* α-quartz silica, F–N complex (F_i–N_O), charge +1, spin 1/2, about C1 symmetry, nucleus: Si with 3 O at 1.58 to 1.59 Å and 1 N at 1.85 Å, 1.85 Å from the atom with the most spin: PBEsol on HSE06 geometries spin-up minus spin-down electron count in the atom's Voronoi cell -0.003 electrons
* monoclinic hafnium oxide [P2_1/c], C on the O site, charge +1, spin 1/2, on the O site with 3 Hf at a mean 2.08 Å, about C1 symmetry, nucleus: Hf with 6 O at 2.07 to 2.25 Å and 1 C at 2.20 Å, 2.2 Å from the atom with the most spin: PBEsol on HSE06 geometries spin-up minus spin-down electron count in the atom's Voronoi cell 0.023 electrons
* diamond cubic silicon [Fd-3m], substitutional Rh, charge 0, spin 1/2, about C3v symmetry, nucleus: Si with 4 Si at 2.35 to 2.36 Å, 5.88 Å from the atom with the most spin, mean of 3 alike: r²SCAN on HSE06 geometries (remark: sensitive to the k-mesh) spin-up minus spin-down electron count in the atom's Voronoi cell 0.011 electrons
* 4H-silicon carbide [P6_3mc], F–O complex (F_i–O_C), 4H polytype, charge 0, spin 1/2, on the quasi-cubic site of C, about Cs symmetry, nucleus: Si with 4 C at 1.88 to 1.89 Å, 5.0 Å from the atom with the most spin, mean of 2 alike: PBEsol on HSE06 geometries spin-up minus spin-down electron count in the atom's Voronoi cell 0.006 electrons
* InGaZnO4 (IGZO) [P2/m], S on the O site, Ga and Zn ordered in rows, charge +3, spin 1/2, on the O site with 3 In and 1 Zn at a mean 2.12 Å, about C1 symmetry, nucleus: Zn with 3 O at 1.85 to 1.99 Å and 1 S at 2.37 Å, 2.37 Å from the atom with the most spin: HSE06 (remark: this charge is never the stable one) spin-up minus spin-down electron count in the atom's Voronoi cell 0.035 electrons, site-projected net spin of p character (PAW sphere) 0.006 electrons, integrated d spin density inside the atomic PAW sphere 0.016 electrons
* tetragonal strontium titanate [I4/mcm], Mg on the Ti site, charge -1, spin 1/2, about C1 symmetry, nucleus: O with 2 Ti at 1.90 to 2.06 Å and 4 Sr at 2.75 to 2.79 Å, 5.18 Å from the atom with the most spin: r²SCAN on HSE06 geometries (remark: this charge is never the stable one; some of the distortion may be the host's own) spin-up minus spin-down electron count in the atom's Voronoi cell 0.054 electrons
* β-silicon nitride, vacancy–Si complex (V_N–Si_N), charge +1, spin 1/2, on the N site with 3 Si at a mean 1.73 Å and the N site with 3 Si at a mean 1.74 Å, about C1 symmetry, nucleus: Si with 1 N at 1.94 Å and 3 Si at 2.17 to 2.22 Å, part of the defect, 3.6 Å from the atom with the most spin: r²SCAN on HSE06 geometries spin-up minus spin-down electron count in the atom's Voronoi cell 0.007 electrons
* diamond-cubic germanium, interstitial Ge, at the measured lattice, charge +1, spin 1/2, about Cs symmetry, nucleus: Ge with 4 Ge at 2.41 to 2.45 Å, 2.41 Å from the atom with the most spin: DD-PBE0 on HSE06 geometries (remark: this charge is never the stable one) spin-up minus spin-down electron count in the atom's Voronoi cell 0.051 electrons
* cassiterite (tin dioxide), Al on the Sn site, charge 0, spin 1/2, about C2v symmetry, nucleus: Sn with 6 O at 2.06 to 2.09 Å, 4.14 Å from the atom with the most spin, mean of 4 alike: HSE06 spin-up minus spin-down electron count in the atom's Voronoi cell 0.000 electrons
* α-alumina [R-3c], vacancy–Si complex (V_O–Si_Al), charge -2, spin 1/2, about C1 symmetry, nucleus: O with 4 Al at 1.87 to 1.94 Å, 3.36 Å from the atom with the most spin: r²SCAN on HSE06 geometries spin-up minus spin-down electron count in the atom's Voronoi cell 0.019 electrons
* bixbyite In2O3 [Ia-3], vacancy of O, charge +1, spin 1/2, about C1 symmetry, nucleus: O with 4 In at 2.15 to 2.28 Å, 2.15 Å from the atom with the most spin: r²SCAN on HSE06 geometries (remark: probably depends on the cell's size) spin-up minus spin-down electron count in the atom's Voronoi cell 0.045 electrons
* rutile titanium dioxide, H–H complex (H_i–H_i), charge 0, spin 1, about C1 symmetry, nucleus: Ti with 6 O at 1.98 to 2.04 Å, with the most spin: PBEsol on HSE06 geometries spin-up minus spin-down electron count in the atom's Voronoi cell 0.390 electrons